Computed values

Calculations on the defect pair of titanium and off-center chlorine, each replacing one ruthenium atom, in Ru in #194 (96-site supercell, 3.50 Å apart, on lattice sites 3.79 Å apart, sharing 2 host neighbours, Cl beside 3 Ru) with PBEsol on rescaled r²SCAN geometries (remark: the same calculation in r2SCAN missed its lab check on indium's pairs in Cu and Ag; may include binding to the vacancy beside Cl) yield an E$_{bind}$ (> 0 attractive, < 0 repulsive) of -0.038 eV. With PBEsol + transition-state theory with r²SCAN vibrations, we obtain for Al$_3$Hf in I4/mmm (stoichiometric, D0_22 structure) (remark: the same calculation in r2SCAN missed its lab check on diffusion in compounds; a lower path may exist) an activation energy for net-transport (non-tracer) diffusion of Hf in the basal plane at 300 °C of 3.62 eV, a base-10 logarithm of the in-plane (basal) diffusion coefficient of Hf for net transport rather than tracer motion, in cm²/s, at 100 °C of -51.9, a base-10 logarithm of the in-plane (basal) diffusion coefficient of Hf for net transport rather than tracer motion, in cm²/s, at 300 °C of -34.8 and a base-10 logarithm of the in-plane (basal) diffusion coefficient of Hf for net transport rather than tracer motion, in cm²/s, at 400 °C of -30.1.